Computed values

r²SCAN gives Y$_{2}$Co$_{9}$Ni$_{6}$Cu$_{2}$ (No. 166) a heat of formation of -0.12 eV per atom.

HSE gives SrIF (No. 129) a calculated direct gap E$_{g}$^dir of 5.53 eV and a calculated energy gap including spin-orbit interaction of 5.17 eV.

r²SCAN predicts that Na$_{2}$Fe$_{2}$OSe$_{2}$ (No. 139) has a heat of formation of -1.05 eV per atom.

r²SCAN predicts that RbTcClF$_{4}$ (No. 46) has a magnetization M of 0.00 Bohr magnetons per atom.